Calculated properties

Crystal, Symmetry, Case, Theory, Remark, Result
KScBr4, Cmmm, +1.5% shear strain between [001] and [100], r2SCAN meta-GGA, -, hole effective mass (harmonic mean over directions) 2.615 m0
WS₂, -, "sheet, biaxial strain ε∥ = -1%", DFT (PBE), -, "hole effective mass (harmonic mean over directions) 0.422 m0; ΔE vs. the undeformed cell 3.419 meV atom⁻¹; average in-plane stress σ2D (+ tensile, − compressive) -1.893 N/m"
AlB₃N₂P₂, "Amm2, No. 38", -, GFN1-xTB (tight binding), doubtful: it relaxed to a cell whose proportions differ from the given one's by over 8%, hole effective mass (harmonic mean over directions) 0.263 m0
La₃AgSiS₇, "P6₃, No. 173", -1.5% biaxial strain parallel to (0001), DFT (PBE), doubtful, hole effective mass (harmonic mean over directions) 1.111 m0
KSbS₂, "C2/c, No. 15", -, r2SCAN meta-GGA, -, hole effective mass (harmonic mean over directions) 0.890 m0
GeSnBr2I2, R3m, -, DFT (PBE), -, hole effective mass (harmonic mean over directions) 2.009 m0
SnZnS₂, "P6̄m2, No. 187", -, WC, -, hole effective mass (harmonic mean over directions) 1.258 m0
ZnSnO2, P4mm, -, DFT-LDA, doubtful, hole effective mass (harmonic mean over directions) 0.959 m0
Ba₂ZrTiO₆, "Amm2, No. 38", under uniaxial strain of -0.5% in the [100] direction, DFT-LDA, doubtful, hole effective mass (harmonic mean over directions) 1.364 m0
Ge₃Si₁₁, "Imm2, No. 44", "ε = +3% along [100], all other strain components zero", GFN1-xTB (tight binding), doubtful: the gap is so narrow that the bands may be inverted, hole effective mass (harmonic mean over directions) 0.285 m0
Na₂TaNbO₆, "R3, No. 146", -, DFT-LDA, doubtful, hole effective mass (harmonic mean over directions) 5.085 m0
Zr₃HfO₈, "Pmm2, No. 25", under uniaxial strain of +0.75% in the [100] direction, DFT (PBEsol), doubtful, hole effective mass (harmonic mean over directions) 1.657 m0
InGa₂AlAs₄, "P4̄m2, No. 115", -, r2SCAN meta-GGA, -, hole effective mass (harmonic mean over directions) 0.136 m0
ScIn₂BN₄, "P3m1, No. 156", -, DFT (PBEsol), -, hole effective mass (harmonic mean over directions) 0.417 m0
Sn₄Se₃S₅, "Cm, No. 8", -, PBE+D3(BJ), -, hole effective mass (harmonic mean over directions) 0.585 m0
W₂SSe₃, "C2/m, No. 12", strained +4.5% in shear between [010] and [100], r²SCAN+D3(BJ), -, hole effective mass (harmonic mean over directions) 0.797 m0; ΔE vs. the undeformed cell 2.304 meV atom⁻¹; shear stress 0.767 GPa
Al₄PAsSb₂, "Cm, No. 8", "ε_biax = +2% in the (100) plane, all other strains zero", DFT (PBEsol), doubtful: the gap is so narrow that the bands may be inverted, hole effective mass (harmonic mean over directions) 0.187 m0
W₄Se₇Te, "P3m1, No. 156", +1.5% biaxial strain parallel to (0001), PBE+D3(BJ), -, hole effective mass (harmonic mean over directions) 0.985 m0; ΔE vs. the undeformed cell 6.025 meV atom⁻¹; direction-averaged in-plane stress σip (positive for tension) 3.156 GPa
In₃AlN₄, "Pm, No. 6", -0.75% biaxial strain parallel to (100), r²SCAN+D4, -, hole effective mass (harmonic mean over directions) 0.278 m0
Ge₃Si₅, "Amm2, No. 38", -, DFT (PBE), -, hole effective mass (harmonic mean over directions) 0.154 m0
trigonal K₃NaCr₂O₈, -, under uniaxial strain of +3% in the [0001] direction, r2SCAN meta-GGA, doubtful, hole effective mass (harmonic mean over directions) 3.792 m0
K₂LaAlTe₄, "C2/m, No. 12", -, DFT (PBE), doubtful: the gap is so narrow that the bands may be inverted, hole effective mass (harmonic mean over directions) 0.305 m0
HfGeSi₂O₈, "P1, No. 1", -, DFT (PBEsol), doubtful, hole effective mass (harmonic mean over directions) 3.396 m0
alpha-BeCl₂, "Ibam, No. 72", under uniaxial strain of +3% in the [001] direction, rev-vdW-DF2, -, hole effective mass (harmonic mean over directions) 2.645 m0; ΔE vs. the undeformed cell 4.002 meV atom⁻¹; longitudinal stress in uniaxial tension (+) or compression (−) 2.101 GPa